tetragonal TaY4N5 [I4] by DFT (r2SCAN) => density ρ 7.36 g/cc, ΔE vs. competing phases 63 meV atom⁻¹, cohesive energy Ec 6.61 eV atom⁻¹, density of states at the Fermi energy 0.22 per eV per atom
tetragonal Ga2ZnHf [I4/mmm] by DFT-PBEsol => density ρ 9.82 g/cc, density of states at the Fermi energy 0.29 per eV per atom
Ti4O5 [I4/m] by r2SCAN+U => density ρ 4.74 g/cc
monoclinic NbNpO5 [C2/m] by DFT (r2SCAN) => density ρ 6.10 g/cc, cohesive energy Ec 6.63 eV atom⁻¹